Computed values

[PET-OMat-S (machine-learned potential)] Co4Hf3Ni4Zn4Zr (No. 215): enthalpy of formation = -0.35 eV per atom
[r²SCAN+D3(BJ)] InSb2Te4 (No. 166): enthalpy of formation = -0.19 eV per atom
[MACE-MPA-0 (machine-learned potential)] CsLi3Nb4S12 (No. 204): enthalpy of formation = -0.83 eV per atom
[LDA] MgSbSe3 (No. 148): enthalpy of formation = -0.45 eV per atom
[r²SCAN] Cd2HgSe2Te (No. 44): enthalpy of formation = -0.54 eV per atom
[PET-OMat-S (machine-learned potential)] Ba5Ca (No. 123): enthalpy of formation = 0.01 eV per atom
[SevenNet-l3i5 (machine-learned potential)] CoIr2Ni3Pd2Si4 (No. 42): enthalpy of formation = -0.60 eV per atom
[HSE06+D3(BJ)] Mo3S4Se4Ta (No. 6), two-dimensional (2D) nanosheet, 1 layer (remark: doubtful: it includes the strain energy of another functional's geometry): enthalpy of formation = -0.79 eV per atom
[SevenNet-0 (machine-learned potential)] Al2La4O (No. 139): enthalpy of formation = -1.03 eV per atom
[HSE06] HfNbCSn (P63mc) (remark: doubtful: it includes the strain energy of another functional's geometry): enthalpy of formation = -0.69 eV per atom
[GGA-PBEsol] CoPt7 (Fm-3m): enthalpy of formation = -0.02 eV per atom
[r²SCAN] Bi3In8P5 (No. 5): enthalpy of formation = -0.11 eV per atom
[GGA-PBEsol] Br4Cs2Mg (No. 139): enthalpy of formation = -1.83 eV per atom
[SCAN+rVV10] Bi2Ca3Sb (No. 193) (remark: doubtful: it includes the strain energy of another functional's geometry): enthalpy of formation = -0.91 eV per atom
[GGA-PBEsol] palmierite-type K2Mo2O8Pb: enthalpy of formation = -2.03 eV per atom
[LDA] Au4InPd (No. 12) (remark: doubtful: it includes the strain energy of another functional's geometry): enthalpy of formation = -0.16 eV per atom
[AM05] H4PdRb2 (No. 139): enthalpy of formation = -0.26 eV per atom
[WC] CuAg3Cd2Sn2Se8 (C2) (remark: doubtful: it includes the strain energy of another functional's geometry): enthalpy of formation = -0.25 eV per atom
[HSE06] Mg2N2Zn (No. 139): enthalpy of formation = -0.46 eV per atom
[LDA] BiCoCuSn (No. 156) (remark: doubtful: it includes the strain energy of another functional's geometry): enthalpy of formation = 0.02 eV per atom
[GGA-PBEsol] Cs4CuRbSb2 (No. 166): enthalpy of formation = -0.34 eV per atom
[MACE-MPA-0 (machine-learned potential)] ZrFe2OsB2 (Cmmm): enthalpy of formation = -0.45 eV per atom
[HSE06+D3(BJ)] Hf3S2TaTe6 (No. 10): enthalpy of formation = -1.02 eV per atom
[r²SCAN] Mo2Ta (No. 227): enthalpy of formation = 0.04 eV per atom
[r²SCAN] CrS6Ta2 (No. 12), two-dimensional (2D) nanosheet, 1 layer (remark: doubtful: it includes the strain energy of another functional's geometry): enthalpy of formation = -1.12 eV per atom
[r²SCAN] Au6HfMg5 (No. 12): enthalpy of formation = -0.59 eV per atom
[OFR2] AlPtY (No. 62) (remark: doubtful: it includes the strain energy of another functional's geometry): enthalpy of formation = -1.19 eV per atom
[HSE06] Ba3La4O9 (R3): enthalpy of formation = -3.19 eV per atom
[vdW-DF-cx] O8TiW3 (No. 3) (remark: doubtful: it includes the strain energy of another functional's geometry): enthalpy of formation = -2.34 eV per atom
[AM05] Mg4O7Zn3 (No. 139) (remark: doubtful: it includes the strain energy of another functional's geometry): enthalpy of formation = -2.05 eV per atom
[rev-vdW-DF2] CdGeO4Zn (No. 8) (remark: doubtful: it includes the strain energy of another functional's geometry): enthalpy of formation = -1.50 eV per atom
[SevenNet-0 (machine-learned potential)] CoRh2Se3S (R-3m): enthalpy of formation = -0.37 eV per atom